DFT results

Within WC, the (100) surface plane of lutetium sesquitelluride (Lu2Te3) (Fddd) (8.4 Å slab) (remark: doubtful: it includes the strain energy of another functional's geometry) is found to have a surface energy of 0.77 J/m².
Within MACE-MPA-0 (machine-learned potential), the (10-10) surface plane of ScCu3Ga2 (P63/mmc) (3.6 Å slab) is found to have a surface energy of 1.19 J/m².
The (001) surface plane of BaPtIn2 (Cmcm) (12.0 Å slab) was studied in DFT-r2SCAN, where its surface energy equals 0.79 J/m².
The (10-10) surface plane of hexagonal zirconium(II) oxide (12.1 Å slab) was studied in DFT-r2SCAN, where its surface energy equals 2.47 J/m².
The (100) surface of Y3IrO (Cmcm) (7.3 Å film) was studied in GAM (remark: doubtful: it includes the strain energy of another functional's geometry), where its surface energy equals 1.15 J/m².
The (10-10) surface plane of SrNiCu2 (R-3m) (7.1 Å slab) was studied in WC, where its surface energy equals 1.68 J/m².
The (11-20) surface plane of Ag5Cu (P-3m1) (8.5 Å slab) was studied in DFT-r2SCAN, where its surface energy equals 1.05 J/m².
Within r2SCAN+D3(BJ)-ATM, the (100) surface of InGaAs2 (P-4m2) (10.4 Å film) is found to have a surface energy of 0.73 J/m².
Within r2SCAN+rVV10, the (110) surface plane of LiMgPtSb (F-43m) (6.9 Å slab) (remark: doubtful: it includes the strain energy of another functional's geometry) is found to have a surface energy of 0.68 J/m².
The (010) surface plane of CdHg2Te3 (Cc) (13.8 Å slab) was studied in Stillinger-Weber (force field), where its surface energy equals 0.51 J/m².
Within HSE03, the (11-20) surface of Sr2NiCu3Si2 (P3m1) (6.1 Å film) (remark: doubtful: it includes the strain energy of another functional's geometry) is found to have a surface energy of 1.09 J/m².
Within DFT-HSE06, the (100) surface plane of Ti6CoCu (I4/mmm) (6.3 Å slab) (remark: doubtful: it includes the strain energy of another functional's geometry) is found to have a surface energy of 1.93 J/m².
The (110) surface plane of RbAlS2 (Ama2) (7.8 Å slab) was studied in r2SCAN+SOC (remark: doubtful: it includes the strain energy of another functional's geometry), where its surface energy equals 0.59 J/m².
Within optB88-vdW, the (001) surface plane of Pd5AuIn6 (P2/m) (20.9 Å slab) (remark: doubtful: it includes the strain energy of another functional's geometry) is found to have a surface energy of 0.70 J/m².
Within HISS, the (110) surface plane of half-Heusler NaCdAs (4.6 Å slab) (remark: doubtful: it includes the strain energy of another functional's geometry) is found to have a surface energy of 0.31 J/m².
Within r2SCAN+rVV10, the (110) surface plane of NaO2Cl (C2/c) (12.9 Å slab) is found to have a surface energy of 0.29 J/m².
The (010) surface of AgSnCrSe3 (Cmcm) (21.5 Å film) was studied in PET-OMat-S (machine-learned potential), where its surface energy equals 0.16 J/m².
The (11-20) surface plane of CaAl2Si2-type BaMg2As2 (6.7 Å slab) was studied in DFT-HSE06, where its surface energy equals 0.74 J/m².
Within MS1, the (100) surface plane of Fe5Pt5Pd2 (C2/m) (12.1 Å slab) (remark: doubtful: it includes the strain energy of another functional's geometry) is found to have a surface energy of 2.24 J/m².
The (001) surface plane of MgSnGe2O6 (C2/c) (5.4 Å slab) was studied in SevenNet-l3i5 (machine-learned potential), where its surface energy equals 0.51 J/m².
The (110) surface plane of InGa2Sb3 (Cmc21) (4.3 Å slab) was studied in DFT-r2SCAN, where its surface energy equals 0.39 J/m².
The (11-20) surface of Pb2O3 (R-3) (11.5 Å film) was studied in DFT-PBEsol, where its surface energy equals 0.62 J/m².
Within BLYP, the (100) surface of HfRuSi (Pnma) (12.7 Å film) (remark: doubtful: it includes the strain energy of another functional's geometry) is found to have a surface energy of 2.13 J/m².
The (11-20) surface of AgZnGa (P3m1) (5.8 Å film) was studied in r2SCAN+D3(BJ)-ATM, where its surface energy equals 0.95 J/m².